Simulation summary

formula, symmetry, system, functional, remark, result
Chevrel-phase Mo3Se4, -, r2SCAN structure, LAK + Boltzmann transport with a constant relaxation time, the same calculation in r2SCAN missed its lab check on Hall coefficients for a constant mean free path, "weak-field ordinary Hall coefficient at 295 K with the magnetic field along the a axis 25.1 ×10⁻¹⁰ m³/C; ordinary Hall coefficient R0 in the low-field limit (T = 295 K, H ∥ c, negative for electrons) 46.1 ×10⁻¹⁰ m³/C; ordinary ⟨RH⟩ (295 K, B → 0, orientation average) 32.1 ×10⁻¹⁰ m³/C"
CuSe2, "Pnnm, #58", "r2SCAN structure, axes c < a < b", LAK + Boltzmann transport with a constant mean free path, the same calculation in r2SCAN missed its lab check, "weak-field ordinary Hall coefficient at 295 K with the magnetic field along the a axis 1.18 ×10⁻¹⁰ m³/C; ordinary RH at 295 K (H ∥ b, low-field limit, negative if electron-like) 1.85 ×10⁻¹⁰ m³/C; ordinary Hall coefficient R0 in the low-field limit (T = 295 K, H ∥ c, negative for electrons) 3.33 ×10⁻¹⁰ m³/C; ordinary ⟨RH⟩ (295 K, B → 0, orientation average) 2.12 ×10⁻¹⁰ m³/C"
BaMgGe, P4/nmm, r2SCAN structure, r²SCAN + Boltzmann transport with a constant mean free path, "this method missed its lab check; its Fermi surface is small, so slight doping could change this greatly; the mean Hall coefficient's sign depends on the scattering that is assumed; the bands' parts of the mean Hall coefficient nearly cancel, so unequal scattering could change even its sign; so anisotropic that a polycrystal's value can lie far from the mean", "weak-field ordinary Hall coefficient at 295 K with the magnetic field along the a axis -1.17 ×10⁻¹⁰ m³/C; ordinary Hall coefficient R0 in the low-field limit (T = 295 K, H ∥ c, negative for electrons) 25.6 ×10⁻¹⁰ m³/C; ordinary ⟨RH⟩ (295 K, B → 0, orientation average) 7.75 ×10⁻¹⁰ m³/C"
MgZn2-type KPb2, -, r2SCAN structure, r²SCAN + Boltzmann transport with a constant relaxation time, this method missed its lab check on Hall coefficients for a constant mean free path, "weak-field ordinary Hall coefficient at 295 K with the magnetic field along the a axis -3.65 ×10⁻¹⁰ m³/C; ordinary Hall coefficient R0 in the low-field limit (T = 295 K, H ∥ c, negative for electrons) 0.696 ×10⁻¹⁰ m³/C; ordinary ⟨RH⟩ (295 K, B → 0, orientation average) -2.20 ×10⁻¹⁰ m³/C"
AuTe2I, Pmma, "r2SCAN structure, axes b < c < a", r²SCAN + Boltzmann transport with a constant relaxation time, "this method missed its lab check on Hall coefficients for a constant mean free path; without dispersion, so weakly bound layers or chains may lie too far apart; its Fermi surface is small, so slight doping could change this greatly; so anisotropic that a polycrystal's value can lie far from the mean", "weak-field ordinary Hall coefficient at 295 K with the magnetic field along the a axis 142 ×10⁻¹⁰ m³/C; ordinary RH at 295 K (H ∥ b, low-field limit, negative if electron-like) -545 ×10⁻¹⁰ m³/C; ordinary Hall coefficient R0 in the low-field limit (T = 295 K, H ∥ c, negative for electrons) -130 ×10⁻¹⁰ m³/C; ordinary ⟨RH⟩ (295 K, B → 0, orientation average) -178 ×10⁻¹⁰ m³/C"
HfAu3, Pmmn, "r2SCAN structure, axes a < c < b", PBEsol + Boltzmann transport with a constant mean free path, the same calculation in r2SCAN missed its lab check; a component's sign depends on the scattering that is assumed; so anisotropic that a polycrystal's value can lie far from the mean, "weak-field ordinary Hall coefficient at 295 K with the magnetic field along the a axis -1.11 ×10⁻¹⁰ m³/C; ordinary RH at 295 K (H ∥ b, low-field limit, negative if electron-like) 0.059 ×10⁻¹⁰ m³/C; ordinary Hall coefficient R0 in the low-field limit (T = 295 K, H ∥ c, negative for electrons) 0.649 ×10⁻¹⁰ m³/C; ordinary ⟨RH⟩ (295 K, B → 0, orientation average) -0.134 ×10⁻¹⁰ m³/C"
ZrPtAl, P-62m, r2SCAN structure, PBEsol + Boltzmann transport with a constant mean free path, the same calculation in r2SCAN missed its lab check; so anisotropic that a polycrystal's value can lie far from the mean, "weak-field ordinary Hall coefficient at 295 K with the magnetic field along the a axis 5.11 ×10⁻¹⁰ m³/C; ordinary Hall coefficient R0 in the low-field limit (T = 295 K, H ∥ c, negative for electrons) 7.13 ×10⁻¹⁰ m³/C; ordinary ⟨RH⟩ (295 K, B → 0, orientation average) 5.79 ×10⁻¹⁰ m³/C"
CaNiH3, Pm-3m, r2SCAN structure, PBEsol + Boltzmann transport with a constant mean free path, the same calculation in r2SCAN missed its lab check, weak-field ordinary Hall coefficient at 295 K 1.56 ×10⁻¹⁰ m³/C
Au2ScAl, Fm-3m, r2SCAN structure, r²SCAN with spin–orbit coupling + Boltzmann transport with a constant mean free path, the same calculation in r2SCAN missed its lab check, weak-field ordinary Hall coefficient at 295 K 0.577 ×10⁻¹⁰ m³/C
Ge2Pt3, "Cmcm, #63", "r2SCAN structure, axes a < c < b", r²SCAN + Boltzmann transport with a constant mean free path, this method missed its lab check; a component's sign depends on the scattering that is assumed, "weak-field ordinary Hall coefficient at 295 K with the magnetic field along the a axis 0.403 ×10⁻¹⁰ m³/C; ordinary RH at 295 K (H ∥ b, low-field limit, negative if electron-like) -0.359 ×10⁻¹⁰ m³/C; ordinary Hall coefficient R0 in the low-field limit (T = 295 K, H ∥ c, negative for electrons) -1.27 ×10⁻¹⁰ m³/C; ordinary ⟨RH⟩ (295 K, B → 0, orientation average) -0.409 ×10⁻¹⁰ m³/C"
Au2Y3, "P4/mbm, #127", r2SCAN structure, HSE06 + Boltzmann transport with a constant relaxation time, the same calculation in r2SCAN missed its lab check on Hall coefficients for a constant mean free path, "weak-field ordinary Hall coefficient at 295 K with the magnetic field along the a axis -3.54 ×10⁻¹⁰ m³/C; ordinary Hall coefficient R0 in the low-field limit (T = 295 K, H ∥ c, negative for electrons) 10.9 ×10⁻¹⁰ m³/C; ordinary ⟨RH⟩ (295 K, B → 0, orientation average) 1.29 ×10⁻¹⁰ m³/C"
fcc La, "Fm-3m, #225", r2SCAN structure, LAK + Boltzmann transport with a constant mean free path, the same calculation in r2SCAN missed its lab check; the structure isn't fully relaxed; the lattice has imaginary phonons at 295 K in one or more functionals, weak-field ordinary Hall coefficient at 295 K -0.091 ×10⁻¹⁰ m³/C